At the DFT (r2SCAN) level, NbO2 [C2/m] (+1.2% biaxial strain in the (100) plane) shows a lattice constant a of 13.10 Å, a lattice constant b of 3.913 Å, a lattice constant c of 6.920 Å, a density of 5.053 g/cm³, a mean distance to the nearest neighbour of 1.936 Å and a shortest distance from Nb to its first shell of neighbours of 1.778 Å. In the lab, unstrained NbO2 (I41/a) shows a density of 5.9 g/cm³ (single crystal, 293 K).
At the PBE+D3(BJ) level, MoSSe [P-6m2] (+1.2% biaxial strain in the (0001) plane) shows a lattice constant a of 3.248 Å, a lattice constant c of 12.33 Å, a density of 6.102 g/cm³, a mean distance to the nearest neighbour of 2.472 Å, a shortest distance from Mo to its first shell of neighbours of 2.423 Å and a longest distance from Mo to its first shell of neighbours of 2.520 Å.
According to PBE+D3(BJ), GeSiC2 [P-6m2] (under 2 GPa) has a lattice constant a of 3.165 Å, a lattice constant c of 6.540 Å, a density of 3.650 g/cm³, a mean distance to the nearest neighbour of 1.828 Å, a shortest distance from C to its first shell of neighbours of 1.828 Å and a longest distance from C to its first shell of neighbours of 1.828 Å.
According to PBE+D3(BJ), WMoS2Se2 [P-6m2] (-3% equibiaxial strain in (0001)) has a lattice constant a of 3.117 Å, a lattice constant c of 12.55 Å, a density of 7.889 g/cm³, a mean distance to the nearest neighbour of 2.452 Å, a shortest distance from W to its first shell of neighbours of 2.511 Å and a longest distance from W to its first shell of neighbours of 2.511 Å.